First-principles data

A neutral vacancy on the Na sublattice (site 1 of 2) in Zn₃Na₂Te₄ in P4̄3m (relative to the pure elements, supercell of 36 atoms) was studied in DFT-LDA, where its formation energy equals 1.13 eV.

A neutral C-on-Si antisite (site 5 of 7) in ordered Sn₀.₁₂₅Si₀.₈₇₅C in Pm (relative to the pure elements, supercell of 32 atoms) was studied in LAK (remark: doubtful: it includes the strain energy of another functional's geometry), where its formation energy equals 4.41 eV.

Within optB88-vdW, a neutral Nb-on-Mo antisite (next to 3 S and 3 Se) in NbMo3S4Se4 in Pm (24-atom cell, from the pure elements) (remark: doubtful: it includes the strain energy of another functional's geometry) is found to have a formation energy of -0.46 eV.

A neutral Sb-on-Al antisite in aluminum antimonide in F4̄3m (in the antimony-rich limit, using a cell of 54 atoms) was studied in PET-OMat-S (machine-learned potential), where its formation energy equals 1.17 eV.